Computed values

formula; theory; remark; enthalpy change of the reaction at 298 K [eV]
reaction MoCp(CO)2(NO)(g) + 2 HCHO(g) → Mo(s) + CO2(g) + 2 C2H2(g) + HCN(g) + 3 CO(g) + 2 H2(g); ωB97M-V with measured sublimation enthalpies; this method missed its lab check; 2.65
reaction Ru(EtCp)2(g) + 5/2 (CH3)3CNH2(g) → Ru(s) + 43/4 C2H4(g) + 5/2 HCN(g); ωB97M-V with measured sublimation enthalpies; this method missed its lab check; 11.53